Computed values

With B2GP-PLYP-D3(BJ)//ωB97X-D3(BJ), we obtain for ion-pair production in the gas phase (e + AsHI → AsI⁺ + H⁻ + e) (remark: not checked against measurements) a thermochemical threshold energy at 0 K of 10.50 eV.

Calculations on the reaction Ru(chd)(CO)3 → RuC9H8O3* (in which its C bonds to the surface's O; Ru(chd)(CO)3 = tricarbonyl(1,3-cyclohexadiene)ruthenium) on hydroxylated m-ZrO2(-111) with 4.5 bridging OH/nm² (1.33 nm² surface unit cell) with HSE06-D3(BJ)//r2SCAN+rVV10 (remark: not checked against measurements) yield a reaction energy (from the separated reactants to the adsorbed products) of -0.71 eV.